First-principles data

the first transition state in the aqueous cleavage of the Si-Si bond of Si(SiH3)(OH)2-SiH3 (a cluster model of silicon) by F⁻, no further explicit waters, etchant at 1 mol/L, associative path; at this point: Si-F forms; ωB97M-V/SMD//B3LYP-D4; Wiberg bond order (WBO) of the silicon–silicon bond to the leaving group 0.90; IAO charge on the central Si atom 1.13 e; net atomic charge of the leaving Si from IAO population analysis 0.32 e; Wiberg bond index (WBI) for the incipient Si–F bond 0.14
first transition state in the aqueous oxidation of the Si-Si bond of SiH3-SiH3 (a cluster model of silicon) by H2O2, 2 further explicit waters, etchant at 1 mol/L, multistep oxidation; at this point: Si-O forms; ωB97M-V/SMD//B3LYP-D4; Wiberg bond order (WBO) of the silicon–silicon bond to the leaving group 1; IAO charge on the central Si atom 0.37 e; net atomic charge of the leaving Si from IAO population analysis 0.45 e
the second transition state in the aqueous cleavage of the Si-Si bond of SiH(OSiH3)(SiH3)-SiH3 (a cluster model of silicon's native oxide) by OH⁻ with N(CH3)4⁺, 3 further explicit waters, etchant at 1 mol/L, its parts already together, associative path; at this point: Si-Si breaks; ωB97M-V/SMD//B3LYP-D4; Wiberg bond order (WBO) of the silicon–silicon bond to the leaving group 0.12; IAO charge on the central Si atom 1.16 e; net atomic charge of the leaving Si from IAO population analysis -0.29 e
second transition state for aqueous NH2O⁻ cleaving the Si-Si bond of the Si model cluster SiH(OH)2-SiH3, 3 further explicit waters, etchant at 1 mol/L, associative path; at this point: Si-Si breaks; ωB97M-V/SMD//B3LYP-D4; Wiberg bond order (WBO) of the silicon–silicon bond to the leaving group 0.32; IAO charge on the central Si atom 1.54 e; net atomic charge of the leaving Si from IAO population analysis -0.22 e
second transition state in the aqueous oxidation of the Si-Si bond of SiH2-SiH2 in the ring SiH2(SiH2)5 (a cluster model of amorphous silicon) by H2O2, 3 further explicit waters, etchant at 1 mol/L, multistep oxidation; at this point: Si-O forms, Si-Si breaks, O-O breaks and H transfer; ωB97M-V/SMD//B3LYP-D4; Wiberg bond order (WBO) of the silicon–silicon bond to the leaving group 0.73; IAO charge on the central Si atom 0.60 e; net atomic charge of the leaving Si from IAO population analysis 0.16 e
the third transition state in the aqueous cleavage of the Si-Si bond of SiF3-SiH(SiH3)2 (a cluster model of silicon) by water, 3 further explicit waters, in pure water, associative path; at this point: Si-O breaks and H transfer; ωB97M-V/SMD//B3LYP-D4; Wiberg bond order (WBO) of the silicon–silicon bond to the leaving group 0.87; IAO charge on the central Si atom 1.67 e; net atomic charge of the leaving Si from IAO population analysis -0.06 e
transition state in the aqueous cleavage of the Si-Si bond of SiH2-SiH2 in the ring SiH2(SiH2)4 (a cluster model of amorphous silicon) by HF, 3 further explicit waters, etchant at 1 mol/L, direct path with no adduct; at this point: Si-F forms, Si-Si breaks and 4 H transfers; ωB97M-V/SMD//B3LYP-D4; Wiberg bond order (WBO) of the silicon–silicon bond to the leaving group 0.17; IAO charge on the central Si atom 0.82 e; net atomic charge of the leaving Si from IAO population analysis -0.27 e; Wiberg bond index (WBI) for the incipient Si–F bond 0.53
the second transition state in the aqueous cleavage of the Si-Si bond of Si(OH)3-SiH2PH2 (a cluster model of phosphorus-doped silicon) by water, 3 further explicit waters, in pure water, associative path; at this point: Si-Si breaks and H transfer; ωB97M-V/SMD//B3LYP-D4; Wiberg bond order (WBO) of the silicon–silicon bond to the leaving group 0.31; IAO charge on the central Si atom 1.82 e; net atomic charge of the leaving Si from IAO population analysis -0.15 e
the first transition state in the aqueous cleavage of the Si-Si bond of SiH(OH)-Si on an edge of a ten-atom cage cut from silicon and capped with H, as on a (100) face (a cluster model of silicon) by water (helped by NH3), 3 further explicit waters, etchant at 1 mol/L, direct path with no adduct; at this point: Si-O forms, Si-Si breaks and H transfer; ωB97M-V/SMD//B3LYP-D4; Wiberg bond order (WBO) of the silicon–silicon bond to the leaving group 0.71; IAO charge on the central Si atom 0.94 e; net atomic charge of the leaving Si from IAO population analysis -0.15 e; Wiberg bond index (WBI) for the incipient Si–O bond 0.40
first-formed intermediate of Si-Si bond scission in Si(OH)3-SiH2SiH3 (cluster model of silicon) by F⁻ in aqueous solution, 3 further explicit waters, etchant at 1 mol/L, associative path; at this point: adduct; ωB97M-V/SMD//B3LYP-D4; Wiberg bond order (WBO) of the silicon–silicon bond to the leaving group 0.84; IAO charge on the central Si atom 1.58 e; net atomic charge of the leaving Si from IAO population analysis 0.07 e; Wiberg index of the Si–F bond just formed 0.44
first intermediate in the aqueous cleavage of the Si-Si bond of SiH(OH)2-SiH3 (a cluster model of silicon) by HF2⁻ with NH4⁺, 3 further explicit waters, etchant at 1 mol/L, its parts already together, associative path; at this point: adduct; ωB97M-V/SMD//B3LYP-D4; Wiberg bond order (WBO) of the silicon–silicon bond to the leaving group 0.90; IAO charge on the central Si atom 1.28 e; net atomic charge of the leaving Si from IAO population analysis 0.27 e; Wiberg index of the Si–F bond just formed 0.42
first-formed intermediate of Si-Si bond scission in Si(SiH3)(OH)2-SiH3 (cluster model of silicon) by F⁻ in aqueous solution, 1 further explicit water, etchant at 1 mol/L, associative path; at this point: adduct; ωB97M-V/SMD//B3LYP-D4; Wiberg bond order (WBO) of the silicon–silicon bond to the leaving group 0.89; IAO charge on the central Si atom 1.17 e; net atomic charge of the leaving Si from IAO population analysis 0.28 e; Wiberg index of the Si–F bond just formed 0.39